[optB86b-vdW] Ag₂WSe₄ (I4̄2m), 2D form, 1 layer: EA = 4.06 eV
[DFT (r2SCAN)] In6GaN7 (I-4m2), As substituting for N (site 1 of 4), 7.14% As: a = 3.540 angstrom, lattice parameter c = 35.07 angstrom, mean distance between the dopant and its 4 nearest neighbours = 2.408 angstrom, relative change in mean atomic volume = 5.005 %